First-principles data

## a Si dangling bond (backed by three O) with added NH2 near the interface of SiO2 on Si(110), 4.3 Å into the amorphous SiO2 from interface 2
HISS results
remark: one site in one model; shallow levels aren't counted; a lower structure may be missing
q for all E$_{F}$ within the Si band gap: 0.00 e

## interstitial O near the interfaces of the HfO$_{2}$/SiO$_{2}$ stack on Si(001), 2.0 Å into the amorphous SiO2 from interface 2, the first interface of SiO2 with HfO2, bonded to 1 Hf + 1 Si at charge -2
HISS results
remark: one site in one model; shallow levels aren't counted
q for all E$_{F}$ within the Si band gap: -2 e